Q: What does harmonic transition-state theory on rev-vdW-DF2 give for Ni(CH₂CHCH₂)₂* → Ni(CH₂CHCH₂)* + CH₂CHCH₂* on Ni-terminated δ-Ni₂Si(100) (b < a < c) (remark: this method missed its lab check on barriers)?
A: The base-10 logarithm of the forward reaction rate constant in s⁻¹ at 200 °C is 11.5, the base-10 logarithm of the forward reaction rate constant in s⁻¹ at 300 °C is 11.8, the base-10 logarithm of the forward reaction rate constant in s⁻¹ at 400 °C is 12.0, the log10 of the reverse rate constant in s⁻¹ at 300 °C, per site at unit coverages is 6.7 and the log10 of the reactive sticking coefficient at 300 °C is 0.0.